Q: What does learned potential, on a structure that it relaxed and DFT didn't give for the (110) facet of Ti3In2Sn [No. 123] (slab: large)?
A: The adsorption energy of H by a learned potential, on a structure that it relaxed and DFT didn't is -0.19 eV, the adsorption energy of N by a learned potential, on a structure that it relaxed and DFT didn't is -1.75 eV and the adsorption energy of H less that of N by a learned potential, on a structure that it relaxed and DFT didn't is 1.56 eV.

Q: What does r2SCAN+rVV10 give for CaP2O6N2H6 [P-3]?
A: The formation energy is -1.7 eV/atom.

Task: estimate the r2SCAN meta-GGA result for BaCu2O4 [I41/a].
Answer: net magnetic moment 0.0 μB/atom

Task: estimate the r2SCAN meta-GGA result for ZrTa8Ni18 [I4/mmm].
Answer: spin polarisation of the current, negative for the minority spin 0.00 %, lowest plasma frequency of any direction 3.53 eV, highest plasma frequency of any direction 3.87 eV, resistivity times mean free path 15.7 10⁻¹⁶ Ω m², resistivity times mean free path, along the best axis 14.8 10⁻¹⁶ Ω m² and resistivity times mean free path, along the worst axis 17.7 10⁻¹⁶ Ω m²

Task: estimate the r2SCANh result for TiZn16Sn8Si7P32 [No. 81].
Answer: volume 21 Å³/atom

Q: What does r2SCAN meta-GGA give for the (101) facet of ZrCo2Si2 [No. 129] (NM calculation) (remark: perhaps lowered by a distortion)?
A: The surface energy is 2.3 J/m2.

Task: estimate the GGA-PBEsol result for Pd5PtTe4 [No. 5].
Answer: volume 21 Å³/atom

Q: What does r2SCANh give for KBa31Ti7PN32 [No. 1]?
A: The density is 5.63 g/cm³ and the energy above competing phases is 58 meV/atom.

Q: What does r2SCAN meta-GGA give for CoPt2 [No. 186]?
A: The net magnetic moment is 0.0 μB/atom.

Q: What does r2SCAN meta-GGA give for Sr4Ag3As4 [No. 194]?
A: The shear modulus is 29 GPa and the Young's modulus is 74 GPa.

Q: What does r2SCAN+rVV10 give for Ti3Cu2ZnGa6 [P4/mmm]?
A: The density is 7.30 g/cm³, the energy above competing phases is -7 meV/atom, the cohesive energy is 4.00 eV/atom and the states at Fermi level is 0.36 per eV per atom.

Task: estimate the r2SCAN+rVV10 result for K2S3O10 [No. 2].
Answer: bulk modulus 23 GPa

Task: estimate the r2SCAN meta-GGA result for Ta8CuAu3 [No. 47].
Answer: density 16.95 g/cm³, energy above competing phases 32 meV/atom and states at Fermi level 0.56 per eV per atom

Q: What does r2SCAN meta-GGA give for the (010) surface of TiNiCu2 [Pmmn] (no spin)?
A: The surface energy is 2.0 J/m2.

Task: estimate the r2SCAN meta-GGA result for ScHf8TiN12 [C2/m].
Answer: bulk modulus 225 GPa

Task: estimate the r2SCAN meta-GGA result for Cu2CdGe3S8 [No. 166].
Answer: density 4.22 g/cm³, energy above competing phases 111 meV/atom and cohesive energy 3.50 eV/atom

Task: estimate the the study of doping limits (r2SCAN+rVV10, against HSE06's band edges) result for defect chalcopyrite mercury thiogallate.
Answer: n-type doping limit below the conduction-band bottom 0.26 eV

Task: estimate the HSE06 hybrid DFT result for SrMgB2O5 [No. 61].
Answer: computed band gap 7.2 eV

Task: estimate the GGA-PBEsol result for K2BaGaTaN4 [Pnna].
Answer: formation energy -0.6 eV/atom

Task: estimate the HSE06 hybrid DFT result for WTeSe [No. 62].
Answer: computed band gap 1.4 eV

Task: estimate the HSE06, as a correction to r2SCAN+rVV10 result for the (100) surface of K3Al2SbTe3 [C2] (remark: about 1.3 eV more on a face of like energy).
Answer: ionisation energy by HSE06 2.71 eV and electron affinity by HSE06 at the most stable face 0.44 eV

Task: estimate the DD-r2SCANH with spin-orbit coupling result for ReBeCN [No. 186].
Answer: computed band gap 0.8 eV

Task: estimate the the study of a defect (r2SCAN, against HSE06's band edges) result for interstitial H (H_i) in In4Sb2S9 [No. 165].
Answer: defect's formation energy in mid-gap, under the growth that favours it 1.00 eV

Task: estimate the r2SCAN meta-GGA result for TlBiMoO5 [No. 12].
Answer: net magnetic moment 0.0 μB/atom